1. RbLi2Bi (space group R-3m): sX-LDA theoretical VBM–CBM gap 0.30 eV
2. MoAlN2 (space group P3m1): r2SCAN theoretical VBM–CBM gap 0.00 eV
3. B19 MoRh (space group Pmma), [100]–[001] shear strain: +3%: r2SCAN mean NN distance 2.672 Å, smallest first-neighbour distance of molybdenum 2.652 Å, distance from molybdenum to the furthest atom in its first coordination sphere 2.862 Å
4. ScVSi (space group P4/nmm): MACE-MPA-0 (machine-learned potential) V/N 16.8 A^3/atom